DFT results

r²SCANh predicts that Zn substituting for Tl in Tl2CrFeF6 [I4/mmm] (1 in 6) has a computed widest gap near the Fermi level of 1.278 eV, a computed gap between filled and empty levels of 0.000 eV, a net spin moment of the cell of 23 μB and a largest spin moment on one atom of 3.735 μB.